formula & case & method & remark & result \\
\hline
bare Mo(110) & MoCl5 adsorbed on a full inhibitor layer of butanal (bound by butanal → C4H7O* + ½ H2; 5.9 per nm²), 1.54 nm² cell, gas at 10 Pa & transition-state theory on rev-vdW-DF2//r2SCAN+rVV10 & not checked against measurements; each molecule is taken to wait as the bound ion; it binds more strongly between the inhibitors; the adsorbed precursor is ionized, so this holds only at about one per cell; with estimated vibrations & log10 of the equilibrium fractional coverage by the intact molecule at 400 °C, ignoring reactions -3.9 \\
low-density non-crystalline InGaZnO$_{4}$ (mass density 4.75 g/cm³) & O atom (bonded to 2 In and 1 Ga; 2.77 Å from the defect) at an O vacancy holding two H (charge 0; as two H on metals; the missing O was bonded to 1 In, 1 Ga and 1 Zn; nearest metals Ga at 2.0 Å, Zn at 2.2 Å, In at 2.2 Å, Ga at 3.0 Å and Zn at 3.7 Å) & HSE06 on r2SCAN geometries & such values missed their lab check; a learned potential made the glass & ¹⁷O NMR quadrupolar coupling parameter C_Q 4.69 MHz \\
pair of neutral Cu and La atoms in vacuum & lowest electronic state found, relative to the separate atoms & scalar-relativistic Hartree-Fock & not checked against measurements & interaction energy at a separation of 2.2 Å 1.807 eV \\
non-crystalline Ta$_{2}$O$_{5}$ with 4.7 surface OH groups per square nanometer & reaction Ru(dmbd)(CO)3 → Ru(dmbd)(CO)2* + CO (Ru(dmbd)(CO)3 = tricarbonyl(2,3-dimethylbutadiene)ruthenium), 1.27 nm² cell, gas at 10 Pa & transition-state theory on rev-vdW-DF2//r2SCAN+rVV10 & not checked against measurements; one patch of a glass that a learned potential made; other bonds change too; the slab has a lower form & Arrhenius desorption energy E$_{des}$ of the gaseous product, T = 250 °C 0.13 eV; log10 k in s⁻¹ for the product desorption step at 250 °C 12.9 \\
SiO$_{2}$(101) surface (α-cristobalite) bearing 4.9 OH/nm² as single silanols & reaction O-HfCl3* + HCOOH → O-HfCl2(O2CH)* + HCl (co-reactant's ligand exchange; following O-H* + HfCl4 → O-HfCl3* + HCl; the grafted Hf is bonded to one O and one OH of the surface), 1.63 nm² cell & r2SCAN+rVV10 & the saddle may be that of another motion & Bader partial charge of the reacting hafnium atom at the transition state 2.62 e; Bader partial charge of the reacting chlorine atom at the transition state -0.53 e; Bader partial charge of the reacting hydrogen atom at the transition state 0.47 e \\
OH-terminated m-HfO$_{2}$(-111) (terminal OH: 2.3 nm⁻², bridging OH: 2.3 nm⁻²) & C atom (bonded to 2 C and Si) of intact adsorbed SiPh(OMe)3, coverage 0.76 per nm² & r2SCAN+rVV10 & - & C-C bond distance 1.40 Å; d(C–Si) 1.86 Å; perpendicular height above the outermost heavy atom of the adsorbate-free substrate 1.6 Å \\
gaseous IrS2 & name: iridium disulfide & ωB97M-V//ωB97X-D3(BJ) & not checked against measurements; unsure, as CCSD(T) disagrees; spin-contaminated; a ground state's spin is unsure & adiabatic ionisation energy to the rearranged cation 8.52 eV \\
reaction Ti(CH3CH(CH3)O)4(NH2)* → Ti(CH3CH(CH3)O)4* + NH2* on N/Ti-terminated TiN(100) & - & rev-vdW-DF2 & this method missed its lab check & reaction barrier measured from the adsorbed reactant 1.01 eV \\